{"formula": "tetragonal NaMgAs", "sg": "P4/nmm", "case": "temperature: 900, bands: hse06, carriers: holes, doping: 19", "xc": "AMSET without the carriers' screening of phonons (r2SCAN's bands fitted to HSE06's, with spin-orbit coupling)", "hole mobility at 900 K (AMSET) [cm² V⁻¹ s⁻¹]": 3, "AMSET hole mobility along the second-best axis at 900 K [cm² V⁻¹ s⁻¹]": 4, "POP share of the total hole scattering rate at 900 K (pure crystal) [%]": 95, "hole POP scattering rate at 900 K (undoped crystal) [per ps]": 561.3, "AMSET-calculated mobility at 900 K for a hole concentration of 10¹⁹ cm⁻³ [cm² V⁻¹ s⁻¹]": 3, "p-type conductivity at p = 10¹⁹ cm⁻³ and 900 K (AMSET) [S/cm]": 5}
{"formula": "YCuTe2", "sg": "P3m1", "case": "temperature: 900, bands: hse06, carriers: holes, doping: 19", "xc": "AMSET without the carriers' screening of phonons (r2SCAN's bands fitted to HSE06's, with spin-orbit coupling)", "hole mobility at 900 K (AMSET) [cm² V⁻¹ s⁻¹]": 33, "AMSET hole mobility along the second-best axis at 900 K [cm² V⁻¹ s⁻¹]": 30, "POP share of the total hole scattering rate at 900 K (pure crystal) [%]": 98, "hole POP scattering rate at 900 K (undoped crystal) [per ps]": 129.1, "AMSET-calculated mobility at 900 K for a hole concentration of 10¹⁹ cm⁻³ [cm² V⁻¹ s⁻¹]": 31, "p-type conductivity at p = 10¹⁹ cm⁻³ and 900 K (AMSET) [S/cm]": 49}
{"formula": "In2GeS", "sg": "I-42d", "case": "temperature: 900, bands: hse06, carriers: holes, doping: 19", "xc": "AMSET without the carriers' screening of phonons (r2SCAN's bands fitted to HSE06's, with spin-orbit coupling)", "hole mobility at 900 K (AMSET) [cm² V⁻¹ s⁻¹]": 7, "AMSET hole mobility along the second-best axis at 900 K [cm² V⁻¹ s⁻¹]": 7, "POP share of the total hole scattering rate at 900 K (pure crystal) [%]": 87, "hole POP scattering rate at 900 K (undoped crystal) [per ps]": 154.5, "AMSET-calculated mobility at 900 K for a hole concentration of 10¹⁹ cm⁻³ [cm² V⁻¹ s⁻¹]": 6, "p-type conductivity at p = 10¹⁹ cm⁻³ and 900 K (AMSET) [S/cm]": 13}
{"formula": "YGeSbTe4", "sg": "Pnma", "case": "temperature: 900, bands: hse06, carriers: holes, doping: 19", "xc": "AMSET without the carriers' screening of phonons (r2SCAN's bands fitted to HSE06's, with spin-orbit coupling)", "hole mobility at 900 K (AMSET) [cm² V⁻¹ s⁻¹]": 26, "AMSET hole mobility along the second-best axis at 900 K [cm² V⁻¹ s⁻¹]": 23, "POP share of the total hole scattering rate at 900 K (pure crystal) [%]": 94, "hole POP scattering rate at 900 K (undoped crystal) [per ps]": 155.0, "AMSET-calculated mobility at 900 K for a hole concentration of 10¹⁹ cm⁻³ [cm² V⁻¹ s⁻¹]": 25, "p-type conductivity at p = 10¹⁹ cm⁻³ and 900 K (AMSET) [S/cm]": 44}
{"formula": "monoclinic AgIn(SeO4)2", "sg": "C2/m", "xc": "AMSET without the carriers' screening of phonons (r2SCAN's bands fitted to HSE06's, with spin-orbit coupling)", "hole mobility at 900 K (AMSET) [cm² V⁻¹ s⁻¹]": 0.0, "AMSET-calculated p-type power factor maximized over carrier concentration at 900 K [μW/(cm K²)]": 0.2, "AMSET-predicted Seebeck coefficient α at n_h = 10¹⁹ cm⁻³ and T = 900 K [μV/K]": 611, "maximum p-type thermoelectric figure of merit at 900 K (assumed κ_L)": 0.02, "AMSET hole mobility along the second-best axis at 900 K [cm² V⁻¹ s⁻¹]": 0.0, "hole POP scattering rate at 900 K (undoped crystal) [per ps]": 3307.4}
{"formula": "monoclinic RbGaP2", "sg": "P2_1", "case": "temperature: 900, bands: hse06, carriers: holes, doping: 19", "xc": "AMSET without the carriers' screening of phonons (r2SCAN's bands fitted to HSE06's, with spin-orbit coupling)", "hole mobility at 900 K (AMSET) [cm² V⁻¹ s⁻¹]": 2, "AMSET hole mobility along the second-best axis at 900 K [cm² V⁻¹ s⁻¹]": 2, "POP share of the total hole scattering rate at 900 K (pure crystal) [%]": 88, "hole POP scattering rate at 900 K (undoped crystal) [per ps]": 441.4, "AMSET-calculated mobility at 900 K for a hole concentration of 10¹⁹ cm⁻³ [cm² V⁻¹ s⁻¹]": 2, "p-type conductivity at p = 10¹⁹ cm⁻³ and 900 K (AMSET) [S/cm]": 3}
{"formula": "tetragonal CuHgZnInTe4", "sg": "I-4", "case": "temperature: 900, bands: hse06, carriers: holes, doping: 19", "xc": "AMSET without the carriers' screening of phonons (r2SCAN's bands fitted to HSE06's, with spin-orbit coupling)", "hole mobility at 900 K (AMSET) [cm² V⁻¹ s⁻¹]": 27, "AMSET hole mobility along the second-best axis at 900 K [cm² V⁻¹ s⁻¹]": 26, "POP share of the total hole scattering rate at 900 K (pure crystal) [%]": 92, "hole POP scattering rate at 900 K (undoped crystal) [per ps]": 113.8, "AMSET-calculated mobility at 900 K for a hole concentration of 10¹⁹ cm⁻³ [cm² V⁻¹ s⁻¹]": 25, "p-type conductivity at p = 10¹⁹ cm⁻³ and 900 K (AMSET) [S/cm]": 40}
{"formula": "monoclinic CsGaP2", "sg": "P2_1", "case": "temperature: 900, bands: hse06, carriers: holes, doping: 19", "xc": "AMSET without the carriers' screening of phonons (r2SCAN's bands fitted to HSE06's, with spin-orbit coupling)", "hole mobility at 900 K (AMSET) [cm² V⁻¹ s⁻¹]": 2, "AMSET hole mobility along the second-best axis at 900 K [cm² V⁻¹ s⁻¹]": 2, "POP share of the total hole scattering rate at 900 K (pure crystal) [%]": 86, "hole POP scattering rate at 900 K (undoped crystal) [per ps]": 490.3, "AMSET-calculated mobility at 900 K for a hole concentration of 10¹⁹ cm⁻³ [cm² V⁻¹ s⁻¹]": 1, "p-type conductivity at p = 10¹⁹ cm⁻³ and 900 K (AMSET) [S/cm]": 2}
{"formula": "ZnAs", "sg": "Pbca", "case": "temperature: 900, bands: hse06, carriers: holes, doping: 19", "xc": "AMSET without the carriers' screening of phonons (r2SCAN's bands fitted to HSE06's, with spin-orbit coupling)", "hole mobility at 900 K (AMSET) [cm² V⁻¹ s⁻¹]": 70, "AMSET hole mobility along the second-best axis at 900 K [cm² V⁻¹ s⁻¹]": 70, "POP share of the total hole scattering rate at 900 K (pure crystal) [%]": 97, "hole POP scattering rate at 900 K (undoped crystal) [per ps]": 67.0, "AMSET-calculated mobility at 900 K for a hole concentration of 10¹⁹ cm⁻³ [cm² V⁻¹ s⁻¹]": 63, "p-type conductivity at p = 10¹⁹ cm⁻³ and 900 K (AMSET) [S/cm]": 102}
{"formula": "tetragonal Ga2Se5", "sg": "I4/m", "case": "temperature: 900, bands: hse06, carriers: holes, doping: 19", "xc": "AMSET without the carriers' screening of phonons (r2SCAN's bands fitted to HSE06's, with spin-orbit coupling)", "hole mobility at 900 K (AMSET) [cm² V⁻¹ s⁻¹]": 3, "AMSET hole mobility along the second-best axis at 900 K [cm² V⁻¹ s⁻¹]": 4, "POP share of the total hole scattering rate at 900 K (pure crystal) [%]": 94, "hole POP scattering rate at 900 K (undoped crystal) [per ps]": 476.1, "AMSET-calculated mobility at 900 K for a hole concentration of 10¹⁹ cm⁻³ [cm² V⁻¹ s⁻¹]": 3, "p-type conductivity at p = 10¹⁹ cm⁻³ and 900 K (AMSET) [S/cm]": 5}
{"formula": "cubic ThCoBi", "sg": "F-43m", "case": "temperature: 900, bands: hse06, carriers: holes, doping: 19", "xc": "AMSET without the carriers' screening of phonons (r2SCAN's bands fitted to HSE06's, with spin-orbit coupling)", "hole mobility at 900 K (AMSET) [cm² V⁻¹ s⁻¹]": 18, "AMSET hole mobility along the second-best axis at 900 K [cm² V⁻¹ s⁻¹]": 18, "POP share of the total hole scattering rate at 900 K (pure crystal) [%]": 96, "hole POP scattering rate at 900 K (undoped crystal) [per ps]": 94.6, "AMSET-calculated mobility at 900 K for a hole concentration of 10¹⁹ cm⁻³ [cm² V⁻¹ s⁻¹]": 17, "p-type conductivity at p = 10¹⁹ cm⁻³ and 900 K (AMSET) [S/cm]": 28}
{"formula": "BaPTe3", "sg": "P21/c", "case": "temperature: 900, bands: hse06, carriers: holes, doping: 19", "xc": "AMSET without the carriers' screening of phonons (r2SCAN's bands fitted to HSE06's, with spin-orbit coupling)", "hole mobility at 900 K (AMSET) [cm² V⁻¹ s⁻¹]": 1, "AMSET hole mobility along the second-best axis at 900 K [cm² V⁻¹ s⁻¹]": 1, "POP share of the total hole scattering rate at 900 K (pure crystal) [%]": 94, "hole POP scattering rate at 900 K (undoped crystal) [per ps]": 553.8, "AMSET-calculated mobility at 900 K for a hole concentration of 10¹⁹ cm⁻³ [cm² V⁻¹ s⁻¹]": 1, "p-type conductivity at p = 10¹⁹ cm⁻³ and 900 K (AMSET) [S/cm]": 1}
{"formula": "hexagonal LaNb3S6", "sg": "P6_322", "case": "temperature: 900, bands: hse06, carriers: holes, doping: 19", "xc": "AMSET without the carriers' screening of phonons (r2SCAN's bands fitted to HSE06's, with spin-orbit coupling)", "hole mobility at 900 K (AMSET) [cm² V⁻¹ s⁻¹]": 17, "AMSET hole mobility along the second-best axis at 900 K [cm² V⁻¹ s⁻¹]": 23, "POP share of the total hole scattering rate at 900 K (pure crystal) [%]": 97, "hole POP scattering rate at 900 K (undoped crystal) [per ps]": 137.1, "AMSET-calculated mobility at 900 K for a hole concentration of 10¹⁹ cm⁻³ [cm² V⁻¹ s⁻¹]": 15, "p-type conductivity at p = 10¹⁹ cm⁻³ and 900 K (AMSET) [S/cm]": 24}
{"formula": "orthorhombic Bi2SeS2", "sg": "Pnma", "xc": "AMSET without the carriers' screening of phonons (r2SCAN's bands fitted to HSE06's, with spin-orbit coupling)", "hole mobility at 900 K (AMSET) [cm² V⁻¹ s⁻¹]": 1, "AMSET-calculated p-type power factor maximized over carrier concentration at 900 K [μW/(cm K²)]": 4.3, "AMSET-predicted Seebeck coefficient α at n_h = 10¹⁹ cm⁻³ and T = 900 K [μV/K]": 537, "maximum p-type thermoelectric figure of merit at 900 K (assumed κ_L)": 0.32, "AMSET hole mobility along the second-best axis at 900 K [cm² V⁻¹ s⁻¹]": 1, "hole POP scattering rate at 900 K (undoped crystal) [per ps]": 561.0}
{"formula": "trigonal MgZnAsI", "sg": "P-3m1", "case": "temperature: 900, bands: hse06, carriers: holes, doping: 19", "xc": "AMSET without the carriers' screening of phonons (r2SCAN's bands fitted to HSE06's, with spin-orbit coupling)", "hole mobility at 900 K (AMSET) [cm² V⁻¹ s⁻¹]": 8, "AMSET hole mobility along the second-best axis at 900 K [cm² V⁻¹ s⁻¹]": 12, "POP share of the total hole scattering rate at 900 K (pure crystal) [%]": 94, "hole POP scattering rate at 900 K (undoped crystal) [per ps]": 293.7, "AMSET-calculated mobility at 900 K for a hole concentration of 10¹⁹ cm⁻³ [cm² V⁻¹ s⁻¹]": 7, "p-type conductivity at p = 10¹⁹ cm⁻³ and 900 K (AMSET) [S/cm]": 11}
{"formula": "trigonal Mg2HgTe3", "sg": "P3_1", "case": "temperature: 900, bands: hse06, carriers: holes, doping: 19", "xc": "AMSET without the carriers' screening of phonons (r2SCAN's bands fitted to HSE06's, with spin-orbit coupling)", "hole mobility at 900 K (AMSET) [cm² V⁻¹ s⁻¹]": 6, "AMSET hole mobility along the second-best axis at 900 K [cm² V⁻¹ s⁻¹]": 6, "POP share of the total hole scattering rate at 900 K (pure crystal) [%]": 97, "hole POP scattering rate at 900 K (undoped crystal) [per ps]": 315.4, "AMSET-calculated mobility at 900 K for a hole concentration of 10¹⁹ cm⁻³ [cm² V⁻¹ s⁻¹]": 6, "p-type conductivity at p = 10¹⁹ cm⁻³ and 900 K (AMSET) [S/cm]": 9}
{"formula": "orthorhombic Ba2HgTe3", "sg": "Pnma", "case": "temperature: 900, bands: hse06, carriers: holes, doping: 19", "xc": "AMSET without the carriers' screening of phonons (r2SCAN's bands fitted to HSE06's, with spin-orbit coupling)", "hole mobility at 900 K (AMSET) [cm² V⁻¹ s⁻¹]": 2, "AMSET hole mobility along the second-best axis at 900 K [cm² V⁻¹ s⁻¹]": 2, "POP share of the total hole scattering rate at 900 K (pure crystal) [%]": 99, "hole POP scattering rate at 900 K (undoped crystal) [per ps]": 601.0, "AMSET-calculated mobility at 900 K for a hole concentration of 10¹⁹ cm⁻³ [cm² V⁻¹ s⁻¹]": 2, "p-type conductivity at p = 10¹⁹ cm⁻³ and 900 K (AMSET) [S/cm]": 3}
{"formula": "Y3InTe6", "sg": "Cmc21", "case": "temperature: 900, bands: hse06, carriers: holes, doping: 19", "xc": "AMSET without the carriers' screening of phonons (r2SCAN's bands fitted to HSE06's, with spin-orbit coupling)", "hole mobility at 900 K (AMSET) [cm² V⁻¹ s⁻¹]": 9, "AMSET hole mobility along the second-best axis at 900 K [cm² V⁻¹ s⁻¹]": 6, "POP share of the total hole scattering rate at 900 K (pure crystal) [%]": 94, "hole POP scattering rate at 900 K (undoped crystal) [per ps]": 239.3, "AMSET-calculated mobility at 900 K for a hole concentration of 10¹⁹ cm⁻³ [cm² V⁻¹ s⁻¹]": 8, "p-type conductivity at p = 10¹⁹ cm⁻³ and 900 K (AMSET) [S/cm]": 13}
{"formula": "rhombohedral AgCu3O2", "sg": "R-3m", "case": "temperature: 900, bands: hse06, carriers: holes, doping: 19", "xc": "AMSET without the carriers' screening of phonons (r2SCAN's bands fitted to HSE06's, with spin-orbit coupling)", "hole mobility at 900 K (AMSET) [cm² V⁻¹ s⁻¹]": 3, "AMSET hole mobility along the second-best axis at 900 K [cm² V⁻¹ s⁻¹]": 4, "POP share of the total hole scattering rate at 900 K (pure crystal) [%]": 83, "hole POP scattering rate at 900 K (undoped crystal) [per ps]": 201.6, "AMSET-calculated mobility at 900 K for a hole concentration of 10¹⁹ cm⁻³ [cm² V⁻¹ s⁻¹]": 3, "p-type conductivity at p = 10¹⁹ cm⁻³ and 900 K (AMSET) [S/cm]": 5}
{"formula": "monoclinic MgCdZn2Sb4", "sg": "P2_1", "case": "temperature: 900, bands: hse06, carriers: holes, doping: 19", "xc": "AMSET without the carriers' screening of phonons (r2SCAN's bands fitted to HSE06's, with spin-orbit coupling)", "hole mobility at 900 K (AMSET) [cm² V⁻¹ s⁻¹]": 84, "AMSET hole mobility along the second-best axis at 900 K [cm² V⁻¹ s⁻¹]": 72, "POP share of the total hole scattering rate at 900 K (pure crystal) [%]": 95, "hole POP scattering rate at 900 K (undoped crystal) [per ps]": 53.5, "AMSET-calculated mobility at 900 K for a hole concentration of 10¹⁹ cm⁻³ [cm² V⁻¹ s⁻¹]": 76, "p-type conductivity at p = 10¹⁹ cm⁻³ and 900 K (AMSET) [S/cm]": 123}
{"formula": "tetragonal HgZnTe2", "sg": "P-4m2", "xc": "AMSET without the carriers' screening of phonons (r2SCAN's bands fitted to HSE06's, with spin-orbit coupling)", "hole mobility at 900 K (AMSET) [cm² V⁻¹ s⁻¹]": 16, "AMSET-calculated p-type power factor maximized over carrier concentration at 900 K [μW/(cm K²)]": 14.4, "AMSET-predicted Seebeck coefficient α at n_h = 10¹⁹ cm⁻³ and T = 900 K [μV/K]": 403, "maximum p-type thermoelectric figure of merit at 900 K (assumed κ_L)": 0.74, "AMSET hole mobility along the second-best axis at 900 K [cm² V⁻¹ s⁻¹]": 16, "hole POP scattering rate at 900 K (undoped crystal) [per ps]": 187.6}
{"formula": "tetragonal Cu2MgGeTe4", "sg": "I-42m", "case": "temperature: 900, bands: hse06, carriers: holes, doping: 19", "xc": "AMSET without the carriers' screening of phonons (r2SCAN's bands fitted to HSE06's, with spin-orbit coupling)", "hole mobility at 900 K (AMSET) [cm² V⁻¹ s⁻¹]": 79, "AMSET hole mobility along the second-best axis at 900 K [cm² V⁻¹ s⁻¹]": 76, "POP share of the total hole scattering rate at 900 K (pure crystal) [%]": 83, "hole POP scattering rate at 900 K (undoped crystal) [per ps]": 33.6, "AMSET-calculated mobility at 900 K for a hole concentration of 10¹⁹ cm⁻³ [cm² V⁻¹ s⁻¹]": 62, "p-type conductivity at p = 10¹⁹ cm⁻³ and 900 K (AMSET) [S/cm]": 99}
{"formula": "orthorhombic MgCdSb2", "sg": "P2_12_12_1", "case": "temperature: 900, bands: hse06, carriers: holes, doping: 19", "xc": "AMSET without the carriers' screening of phonons (r2SCAN's bands fitted to HSE06's, with spin-orbit coupling)", "hole mobility at 900 K (AMSET) [cm² V⁻¹ s⁻¹]": 40, "AMSET hole mobility along the second-best axis at 900 K [cm² V⁻¹ s⁻¹]": 33, "POP share of the total hole scattering rate at 900 K (pure crystal) [%]": 97, "hole POP scattering rate at 900 K (undoped crystal) [per ps]": 90.5, "AMSET-calculated mobility at 900 K for a hole concentration of 10¹⁹ cm⁻³ [cm² V⁻¹ s⁻¹]": 37, "p-type conductivity at p = 10¹⁹ cm⁻³ and 900 K (AMSET) [S/cm]": 59}
{"formula": "trigonal LuCuZnAs2", "sg": "P3m1", "case": "temperature: 900, bands: hse06, carriers: holes, doping: 19", "xc": "AMSET without the carriers' screening of phonons (r2SCAN's bands fitted to HSE06's, with spin-orbit coupling)", "hole mobility at 900 K (AMSET) [cm² V⁻¹ s⁻¹]": 77, "AMSET hole mobility along the second-best axis at 900 K [cm² V⁻¹ s⁻¹]": 84, "POP share of the total hole scattering rate at 900 K (pure crystal) [%]": 97, "hole POP scattering rate at 900 K (undoped crystal) [per ps]": 72.3, "AMSET-calculated mobility at 900 K for a hole concentration of 10¹⁹ cm⁻³ [cm² V⁻¹ s⁻¹]": 71, "p-type conductivity at p = 10¹⁹ cm⁻³ and 900 K (AMSET) [S/cm]": 144}